Simulation summary

| Crystal | Symmetry | Functional | Lowest ω_opt(Γ) (< 0 if imaginary) [1/cm] |
|---|---|---|---|
| V2WTa | Fm-3m | DFT (PBEsol) | 153.9 |